Computed values

Within r²SCAN+rVV10, AlH3(NMe3) adsorbed on bare Ru(0001) (coverage 0.99 per nm², intact) is found to have a total Bader charge summed over the adsorbate atoms, net of nuclear charge of 0.85 e and a change in surface work function due to the adsorbate of -2.41 eV.
a parallel bilayer of BN midway between Ab Bc and Ab Ca stacking (at -2% biaxial strain, sites lettered from the bottom, anions in capitals) was studied in HSE06-D3(BJ) on r²SCAN+rVV10 geometries (remark: not checked against measurements; sensitive to the layer spacing, which this method didn't relax), where its energy relative to Ab Bc stacking equals 3.29 meV per unit cell.
the dissociation of adsorbed H$_{2}$O into adsorbed OH and H on Mo(321) was studied in harmonic transition-state theory on optB88-vdW//rev-vdW-DF2 (remark: the same calculation in rev-vdW-DF2 missed its lab check on barriers), where its log10 of the forward rate coefficient in s⁻¹ at 200 °C equals 10.2, its log10 of the forward rate coefficient in s⁻¹ at 300 °C equals 10.5, its log10 of the forward rate coefficient in s⁻¹ at 400 °C equals 10.8, its 300 °C reverse rate constant per site at unit coverages, log10(k/s⁻¹) equals -5.1 and its log10 of the probability of reaction per surface impingement from the gas at 300 °C equals 0.0.
Within ωB97X-D3(BJ), the transition state of the gas-phase protolysis Co(CH2CHCH2)(CO)3 + HCl → CoCl(CO)3 + CH3CHCH2 (singlet path) is found to have a Co-C distance (breaking bond) of 2.10 Å, a Co-C Mayer bond order (breaking bond) of 0.85, a H-Cl distance (breaking bond) of 1.50 Å, a H-Cl Mayer bond order (breaking bond) of 0.54, a forming Co–Cl bond length of 2.38 Å and a Mayer bond order of the developing cobalt–chlorine bond of 0.45.